Calculated properties

clean m-HfO2(-111), Si atom (in C3H9Si; bonded to 3 C, and to O of the surface) of reacted SiMe3F (split into C3H9Si (on O) and F (on Hf)), surface concentration Γ = 0.76 nm⁻² by PBEsol ΔSCF on r2SCAN+rVV10 geometries (remark: its lab check passed, but had no case like this; other products may be lower) => BE(Si 2p3/2) relative to E_vac of the surface prior to adsorption (single-line experimental calibration) 106.04 eV
clean (111) surface of rhodium, Si atom (in Cl2Si; bonded to 2 Cl, and to 3 Rh of the surface) of reacted SiHCl3 (split into Cl2Si (on Rh), H (on Rh) and Cl (on Rh)), surface concentration Γ = 1.01 nm⁻² by r2SCAN ΔSCF on r2SCAN+rVV10 geometries (remark: its lab check passed, but had no case like this; other products may be lower) => Si 2p3/2 binding energy (referenced to the Fermi level, calibrated to one measured line) 100.35 eV
bare Ta(110), Si atom (in SiH; bonded to H, and to 4 Ta of the surface) of reacted SiH4 (split into SiH (on Ta) and 3 × H (on Ta)), coverage 0.81 per nm² by RPBE ΔSCF on r2SCAN+rVV10 geometries (remark: its lab check passed, but had no case like this; other products may be lower) => Si 2p3/2 binding energy (referenced to the Fermi level, calibrated to one measured line) 98.36 eV
unpassivated silicon (100) in the p(2×2) tilted-dimer structure, surface Si atom (bonded to 3 Si, and to Cl and Mo of the adsorbate; 0.4 Å below the adsorbate-free surface's top heavy atom) beside reacted MoCl5 (split into Cl3Mo (on Si) and 2 × Cl (on Si)), surface concentration Γ = 0.85 nm⁻² by HSE06 ΔSCF on r2SCAN+rVV10 geometries (remark: its lab check passed, but had no case like this; other products may be lower) => BE(Si 2p3/2) relative to E_vac of the surface prior to adsorption (single-line experimental calibration) 105.00 eV, EB(Si 2p3/2) − EB(substrate Si 2p3/2) 0.70 eV
H:Si0.5Ge0.5(100)-(2×1) with both atoms of every dimer singly H-terminated, surface Si atom (bonded to 2 Si and Ge, and to Al of the adsorbate; level with the adsorbate-free surface's top heavy atom) beside the adsorbed product of the step Si-H* + AlMe2(OiPr) → Si-AlMe(OiPr)* + CH4, surface concentration Γ = 0.82 nm⁻² by r2SCAN ΔSCF on r2SCAN+rVV10 geometries (remark: its lab check passed, but had no case like this; one random arrangement of the alloy; the product may have lower forms) => BE(Si 2p3/2) relative to E_vac of the surface prior to adsorption (single-line experimental calibration) 103.69 eV, EB(Si 2p3/2) − EB(substrate Si 2p3/2) -0.26 eV, Si 2p3/2 BE shift from the substrate line (initial-state part only) -0.38 eV, Si 2p3/2 final-state shift vs. the substrate line 0.12 eV
clean (111) surface of platinum, Si atom (in Cl2Si; bonded to 2 Cl, and to 3 Pt of the surface) of reacted Si2Cl6 (split into Cl3Si (on Pt), Cl2Si (on Pt) and Cl (on Pt)), surface concentration Γ = 0.94 nm⁻² by RPBE ΔSCF on r2SCAN+rVV10 geometries (remark: its lab check passed, but had no case like this; other products may be lower) => Si 2p3/2 binding energy (referenced to the Fermi level, calibrated to one measured line) 100.69 eV
F- and NH-terminated amorphous Si3N4 (4.3 and 4.3 per nm², respectively), surface Si atom (bonded to 3 N, and to O of the adsorbate; 3.8 Å below the adsorbate-free surface's top heavy atom; one of 2 alike) beside adsorbed atomic O, surface concentration Γ = 0.86 nm⁻² by HSE06 ΔSCF on r2SCAN+rVV10 geometries (remark: its lab check passed, but had no case like this; one small patch, and a learned potential made the glass; the surface is metastable, as it has a lower form; a bond of the surface opens) => BE(Si 2p3/2) relative to E_vac of the surface prior to adsorption (single-line experimental calibration) 106.90 eV, EB(Si 2p3/2) − EB(substrate Si 2p3/2) -0.19 eV
bare 4H-SiC(11-20), surface Si atom (bonded to 3 C, and to O of the adsorbate; level with the adsorbate-free surface's top heavy atom; one of 2 alike) beside reacted acetylacetone (enol) (split into C5H7O2 (on C and Si) and H (on C)), coverage 0.93 per nm² by HSE06 ΔSCF on r2SCAN+rVV10 geometries (remark: other products may be lower) => BE(Si 2p3/2) relative to E_vac of the surface prior to adsorption (single-line experimental calibration) 105.46 eV, EB(Si 2p3/2) − EB(substrate Si 2p3/2) -0.11 eV